DFT results

r2SCAN run on EuNH11B2 in Pnma finished: valence-band separation Ev1 − Ev2 within the VBM spin channel = 0.00 eV
r²SCAN+U run on Mg2NiO3 in P-3m1 finished: magnitude of e²qQ/h at the Ni site = 0.442 MHz, frequency of the uppermost Ni NQR line = 0.221 MHz
r2SCAN run on BeSrAs2 in Fmm2 finished: heat of formation = -0.80 eV atom⁻¹
r2SCAN run on AlPd3 in P4/mbm finished: nearest-neighbour Pd–Al distance = 2.51 Å
r2SCAN run on InPt4Sr2As3 in P-4m2 finished: imaginary part of the dielectric constant due to interband transitions at 3 eV = 7.3, imaginary part of the dielectric constant due to interband transitions at 5 eV = 6.2
r2SCAN run on ZrNi4Zn3 in Pmma finished: density of states at the Fermi energy = 0.34 per eV per atom
r²SCAN + SOC run on ScBi2YO6 in R3 finished: valence-band spin splitting = 0.00 meV, SOC-induced conduction-band spin splitting = 310 meV, conduction-band spin-splitting coefficient α = 1.1 eV Å
r2SCAN run on Al6GaZn in P4/mmm finished: ε1 at 633 nm = -55, imaginary relative permittivity (2nk) at 633 nm = 40
r²SCAN+rVV10 run on CuSrCs2Cl6 in I4/mmm finished: electron eff. mass (ab plane) = 12 mₑ
r2SCAN run on In3ZnBa in I4mm finished: imaginary part of the dielectric constant due to interband transitions at 0.5 eV = 43, imaginary part of the dielectric constant due to interband transitions at 0.75 eV = 20, imaginary part of the dielectric constant due to interband transitions at 1 eV = 16, imaginary part of the dielectric constant due to interband transitions at 1.25 eV = 19, imaginary part of the dielectric constant due to interband transitions at 1.5 eV = 30, imaginary part of the dielectric constant due to interband transitions at 2 eV = 21
r2SCAN run on CaGaB3O7 in Cmme finished: magnitude of e²qQ/h at the Ga site = 38.7 MHz, frequency of the uppermost Ga NQR line = 20.9 MHz
r2SCAN run on BiIrP in P21/c finished: elastic tensor component C44 = 82.8 GPa, elastic tensor component C55 = 76.7 GPa, elastic tensor component C66 = 100 GPa, elastic tensor component C15 = 10.9 GPa, elastic tensor component C25 = -22.3 GPa, elastic tensor component C35 = -18.6 GPa